DFT results

We ran DFT (r2SCAN) on Sn$_{2}$AgCa$_{2}$ (No. 12) and found that its mean Bader basin volume (Ca) is 15.7 Å³, its mean Bader basin volume (Ag) is 27.3 Å³ and its mean Bader basin volume (Sn) is 38.3 Å³.
We ran DFT (r2SCAN) on Ni$_{8}$ZrYB$_{2}$ (No. 191) and found that its mean Bader basin volume (Y) is 14.1 Å³, its mean Bader basin volume (Zr) is 13.2 Å³, its mean Bader basin volume (Ni) is 12.5 Å³ and its mean Bader basin volume (B) is 7.5 Å³.
We ran r2SCAN+U on VNa$_{2}$OF$_{4}$ (No. 15) and found that its mean Bader basin volume (Na) is 8.4 Å³, its mean Bader basin volume (V) is 7.2 Å³, its mean Bader basin volume (O) is 18.5 Å³ and its mean Bader basin volume (F) is 14.9 Å³.
We ran DFT (r2SCAN) on InPtLa (No. 62) and found that its mean Bader basin volume (La) is 22.1 Å³, its mean Bader basin volume (Pt) is 28.2 Å³ and its mean Bader basin volume (In) is 21.5 Å³.